Simulation summary

| Crystal | Space group | System | measured | Method | Remark | Result |
|---|---|---|---|---|---|---|
| rhombohedral V6Pt7 | R-3m | - | - | PET-OMat-S (machine-learned potential) | - | atomic volume 15.6 Å3/atom |
| monoclinic Ag2HgSiSeTe3 | Cm | - | - | revPBE0 | - | calculated E_gap 1.46 eV |
| tetragonal LaTi2B2 | I4/mmm | - | - | RPA@r2SCAN | - | formation energy from the elements -0.13 eV/atom |
| rhombohedral ordered Mg0.2Cd0.4Hg0.4S | R3m | - | - | DFT-PBEsol | - | atomic volume 24.6 Å3/atom |
| trigonal ScInSe2O8 | P-3m1 | - | - | MS2 | doubtful | mh* (harmonic average over directions) 3.793 m_e |
| hexagonal Ti3Co2Au3 | P-62m | under an applied pressure of 2 GPa | - | DFT-r2SCAN | - | ΔV/V0 -1.099 % |
| orthorhombic nitrosyl bromide (NOBr) | Pnma | - | - | evGW0@r2SCAN | - | calculated lowest direct bandgap 2.839 eV |
| orthorhombic Y3NbO7 | Pnma | - | Y3NbO7 (Fm-3m): Young's modulus 236 GPa | MACE-MPA-0+D3(BJ) (machine-learned potential) | - | polycrystalline shear modulus in the Voigt-Reuss-Hill approximation 69.60 GPa; E_VRH 177.8 GPa; Poisson's ratio from the Hill-averaged bulk and shear moduli 0.277; speed of sound (longitudinal, polycrystalline) 6.526 km/s; transverse elastic wave velocity in the polycrystal 3.622 km/s; ΘD (elastic) 505.4 K |
| CaOsCoC2 | I-4m2 | - | - | RPA@r2SCAN | - | formation energy from the elements 0.20 eV/atom |
| HfCo6Sn | P4/mmm | - | - | DFT-r2SCAN | doubtful | formation energy from the elements 0.02 eV/atom |
| hexagonal Ni3Pt | P63/mmc | - | Ni0.75Pt0.25 (alloy): saturation moment per atom 0.44 μB | DFT (LDA) | - | total magnetic moment per atom 0.58 μB per atom |
| monoclinic SbAlO3 | Cm | lattice fixed to that of SbGaO3 | - | r2SCAN+rVV10 | - | calculated lowest direct bandgap 3.500 eV |
| Co4Ga | I4/m | -2.4% biaxial strain in the (001) plane | - | MACE-MPA-0 (machine-learned potential) | - | atomic volume 11.2 Å3/atom |
| tetragonal YLuP | P4/nmm | - | - | DFT-PBEsol | - | calculated E_gap 0.00 eV |
| hexagonal CaPdO3 | P63/mmc | under an applied pressure of 4 GPa | - | DFT-r2SCAN | - | mh* (harmonic average over directions) 1.989 m_e |
| trigonal ordered Hf0.75Ti0.25SSe | P-3m1 | - | - | r2SCAN+D3(BJ) | - | unit-cell edge length a 3.635 Å; lattice parameter c 23.99 Å; D_calc 6.217 g/cc; mean NN distance 2.571 Å; shortest Se nearest-neighbour distance 2.569 Å; longest Se–neighbour distance in the first coordination sphere 2.639 Å |
| K2HgGeSe4 | I-42m | - | - | DFT (LDA) | - | atomic volume 25.4 Å3/atom |
| CsSnBr3 | P4/mbm | - | - | DFT (LDA) | - | calculated E_gap 0.56 eV |
| monoclinic ordered Hf0.75Zr0.25PdGe | Pm | ε_biax = -0.5% in the (001) plane | - | DFT-PBEsol | - | E(ε) − E(0) 0.777 meV/atom; average of the two in-plane principal stresses (tension taken as positive) -1.516 GPa |
| alpha-aluminium trifluoride | R-3c | - | refractive index 1.376 | DFT-PBEsol | - | lowest zone-centre optic mode frequency (negative when imaginary) 83.62 1/cm; mean clamped-ion dielectric constant 1.971; long-wavelength index of refraction (isotropic average) 1.404; birefringence Δn (ne − no) 0.001 |
| monoclinic lithium orthoantimonate (Li3SbO4) | C2/m | - | - | DD-RSH-CAM | - | calculated lowest direct bandgap 6.138 eV |
| orthorhombic PdAu5Ag4 | Cmmm | - | - | HSEsol | - | DOS within ~0.2 eV of EF 0.212 states/eV per atom |
| hexagonal RbLiWO4 | P63 | lattice fixed to that of RbLiCrO4 | - | TM | - | calculated E_gap 4.65 eV |
| A15 Mo3Si | Pm-3n | -3% uniaxial strain along [001] | unstrained Mo3Si (A15, Pm-3n): density 8.97 g/cm³ (from lattice constants, X-ray) | DFT-r2SCAN | - | D_calc 9.119 g/cc; mean NN distance 2.490 Å; shortest Mo nearest-neighbour distance 2.372 Å; longest Mo–neighbour distance in the first coordination sphere 2.997 Å; average transverse strain 0.719 % |
| hexagonal close-packed argon | - | under an applied pressure of 1 GPa | - | PET-MAD-S 1.6+D3(BJ) (machine-learned potential) | - | atomic volume 31.3 Å3/atom |
| tetragonal stannous sulfide (SnS) | P4/nmm | - | SnS (orthorhombic, Pnma): density 5.22 g/cm³ (298 K) | r2SCAN+rVV10 | - | D_calc 4.943 g/cc; mean NN distance 2.709 Å; unit-cell edge length a 4.826 Å; lattice parameter c 4.349 Å; average nearest-neighbor distance at the 4-coordinate S site 2.709 Å |
| FeCoAl4O8 | F-43m | - | - | revTPSS | not the ground state; doubtful: it includes the strain energy of another functional's geometry | formation energy from the elements -2.44 eV/atom |
| tetragonal MgCd2WN4 | I-42m | - | - | PET-MAD-S 1.6 (machine-learned potential) | - | atomic volume 14.5 Å3/atom |
| hexagonal Ag2Si3 | P63/mmc | - | - | GAM | - | calculated E_gap 0.00 eV |
| trigonal LaCu3As2 | P-3m1 | lattice fixed to that of LaCu3P2 | - | DFT-HSE06 | - | DOS within ~0.2 eV of EF 0.048 states/eV per atom |
| tetragonal CaIn2Se4 | P-42m | - | - | mTASK | - | calculated lowest direct bandgap 2.864 eV |
| trigonal Pb2Cd3SnSe6 | P3m1 | - | - | DFT-r2SCAN | - | atomic volume 25.7 Å3/atom |